Crystal	Case	Method	Remark	Quadrupole coupling C_Q of ⁷¹Ga [MHz]
amorphous InGaZnO4 (cooled at 270 K/ps)	Ga atom (bonded to 4 O; 3.01 Å from the defect) at an O vacancy holding one H (charge +1; as H on metal; the missing O was bonded to 2 In and 1 Ga; nearest metals Ga at 1.9 Å, In at 2.1 Å, In at 2.5 Å, Ga at 3.5 Å and In at 3.5 Å)	HSE06 on r2SCAN geometries	such values missed their lab check; a learned potential made the glass	20.4